Compound; Space group; System; Theory; Remark; Result
tetragonal CaGa2Al2; P4/nmm; (100) facet, 8.6 Å film; MGGAC; -; calculated bandgap 0.0 eV
rhombohedral Sc4Rh2NiGa; R-3m; -; PET-OMat-S (machine-learned potential); -; frequency of the lowest Γ-point optical mode (negative values denote imaginary frequencies) 79.00 cm^-1
α-GeTe; R3m; Cr on the Ge site, 12.5% Cr; r2SCAN; -; "total magnetization of the cell 4 μ_B; maximum site-projected spin moment 3.978 μ_B"
hexagonal BaPtZn; P-6m2; -; r2SCAN; -; "density of states within about 0.2 eV of the Fermi energy 0.344 states/eV per atom; mean Fermi speed 5.730 10⁵ m/s"
monoclinic Ge7S2Se3Te2; Cm; Bi on the Te site (site 2 of 2), 1 in 6; PBEsol; doubtful: it relaxed to a cell whose proportions differ from the given one's by over 8%; substitutional energy 1.0 eV
triclinic In4Se3S; P1; -; rev-vdW-DF2; -; "directional harmonic mean hole mass ⟨1/mh*⟩⁻¹ 0.267 m_e; mixing energy relative to InSe and InS in the C2/m structure 3.672 meV/atom"
TiGeTe6; C2/m; sheet, 1 layer; optB86b-vdW; -; calculated bandgap 0.4 eV
Ga2Al3N5; I-4m2; neutral N vacancy (next to 4 Ga), 50-atom cell; PBEsol; -; "total magnetization of the cell 1 μ_B; maximum site-projected spin moment 0.040 μ_B"
2H-SnS2; P-3m1; Ru on the Sn site, 1 in 9; PBEsol+SOC; -; "total magnetization of the cell 1.942 μ_B; maximum site-projected spin moment 0.975 μ_B; max. abs. orbital moment on a single atom 0.105 μ_B"
GaAl5P6; P-4m2; B substituting for Al (site 3 of 3), 1 in 20; HSE06; doubtful: it includes the strain energy of another functional's geometry; substitutional energy 1.9 eV
cubic Te; Pm-3m; (001) facet, 13.0 Å film; r2SCAN; -; E_surf 0.2 J m⁻²
U2N3; P-3m1; (0001) surface, 5.7 Å film; r2SCAN; -; E_surf 1.3 J m⁻²
rhombohedral InAl4AsSb4; R3m; -; BLYP; -; calculated energy gap between occupied and unoccupied states 0.062 eV
monoclinic SnSeTe; P21/m; -; rVV10; -; volume 32 Å3/atom
tetragonal Mn2Co5Ni; I4/mmm; vanadium on the Mn site, 1 in 8; r2SCAN; doubtful; "density of states within about 0.4 eV of the Fermi energy 0.789 states/eV per atom; spin polarization P close to the Fermi level -52.03 %; total magnetization of the cell 59.5 μ_B; maximum site-projected spin moment 3.533 μ_B"
tetragonal Sc2NiIn; P4/mmm; (110) facet, 11.2 Å film; HSE06; -; calculated bandgap 0.0 eV